## clean α-Al2O3(0001) slab, Cl atom (bonded to Al of the surface) of the adsorbed product of the step MoCl5 → MoCl4* + Cl*, coverage 0.73 per nm²
HSE06 ΔSCF on r²SCAN+rVV10 geometries results
remark: its lab check passed, but had no case like this; the product may have lower forms
core-level Cl 2p3/2 binding energy (from the vacuum level of the adsorbate-free surface, calibrated to one measured line): 203.47 eV

## clean (-111)-oriented monoclinic HfO2 surface, Cl atom (bonded to O of the surface) of reacted Cl2 (split into Cl (on O) and Cl (on Hf)), coverage 0.76 per nm²
HSE06 ΔSCF on r²SCAN+rVV10 geometries results
remark: its lab check passed, but had no case like this; other products may be lower; less sure, as electrons probably drifted into a level that the hole pulls down
core-level Cl 2p3/2 binding energy (from the vacuum level of the adsorbate-free surface, calibrated to one measured line): 206.15 eV

## bare RuAl(110), Cl atom (in Cl3MoO; bonded to Mo, and to Ru of the surface) of reacted MoOCl4 (split into Cl3MoO (on Al and Ru) and Cl (on Al and Ru)), coverage 1.00 per nm²
PBEsol ΔSCF on r²SCAN+rVV10 geometries results
remark: its lab check passed, but had no case like this; other products may be lower
core-level Cl 2p3/2 binding energy (from the Fermi level, calibrated to one measured line): 198.93 eV

## bare Ru(0001), Cl atom (bonded to 3 Ru of the surface) of the adsorbed product of the step TiCl4 → TiCl3* + Cl*, coverage 0.99 per nm²
PBEsol ΔSCF on r²SCAN+rVV10 geometries results
remark: its lab check passed, but had no case like this; the product may have lower forms
core-level Cl 2p3/2 binding energy (from the Fermi level, calibrated to one measured line): 199.04 eV